Computed values

Calculations on Mo$_6$CoRh (Pm$\bar{3}$) with HSE06 yield a net spin moment of 0.43 μB/atom. Calculations on a (110)-oriented surface of CaV$_3$O$_8$ (C2/m) (film thickness 9.3 Å) with r2SCAN yield a net spin moment of 0.08 μB/atom. Calculations on MnCo$_3$Ni$_3$ (P6$_3$/m) with PBEsol yield a net spin moment of 1.30 μB/atom. With HLE16, we obtain for Li$_2$RuBr$_6$ (R$\bar{3}$) a net spin moment of 0.22 μB/atom. With HSE06, we obtain for a (100)-oriented surface of YTiGe (I4/mmm) (film thickness 4.0 Å) a net spin moment of 0.67 μB/atom. With HSE03, we obtain for the (10-10) surface of Ta2Fe3Co (P63/mmc) (12.2 Å film) a net spin moment of 1.68 μB/atom. With MGGAC, we obtain for a (11$\bar{2}$0)-oriented surface of iron (Fe) (P6/mmm) (film thickness 7.6 Å) a net spin moment of 2.72 μB/atom. Calculations on the (110) surface of FeCo4Al3 (P4/mmm) (4.0 Å film) with r2SCAN yield a net spin moment of 1.13 μB/atom. With r2SCAN, we obtain for Ni$_7$Cu$_2$ (P$\bar{6}$2m) a net spin moment of 0.50 μB/atom. Calculations on a (110) film of V2Ga (about 11 Å thick, with Ge for the outermost Ga) with LDA yield a net spin moment of 0.12 μB/atom. Calculations on ZrMn$_6$AlIn$_3$Sn$_2$ (P$\bar{6}$m2) with r2SCAN yield a net spin moment of 1.63 μB/atom. With PBEsol, we obtain for a (110) thin film of RuPt$_3$ (slab thickness ca. 10 Å, Miller indices {100} in the underlying cubic lattice, Ni substitution at the outermost Pt positions) a net spin moment of 0.15 μB/atom. With PBEsol, we obtain for a (100)-oriented surface of CoNi$_2$Zn (I4/mmm) (film thickness 5.3 Å) a net spin moment of 0.64 μB/atom. Calculations on the (110) surface of IrRhCoAl3 (P4mm) (4.2 Å film) with PBEsol yield a net spin moment of 0.13 μB/atom. Calculations on a (110)-oriented surface of VRuCoGa (F$\bar{4}$3m) (film thickness 4.1 Å) with LDA yield a net spin moment of 0.00 μB/atom. With PBEsol, we obtain for the (100) surface of GdCuOSe (P4/nmm) (5.8 Å film) a net spin moment of 1.75 μB/atom.